Computed values

Re at the Σ11 (332)[1-10] symmetric tilt grain boundary in bcc Mo, substituting for Mo 1.9 Å from the boundary plane, one solute atom per 0.93 nm² by DFT (r2SCAN) (remark: this method missed its lab check) -> E_seg relative to a substitutional site in bulk Mo (negative if bound) -0.26 eV